Task: estimate the r²SCAN result for FSi$_{64}$ (space group P-43m).
Answer: E$_f$ -0.02 eV per atom

Task: estimate the r2SCAN+rVV10 result for Br$_8$Ga$_2$Ru (space group C2/m).
Answer: E$_f$ -0.73 eV per atom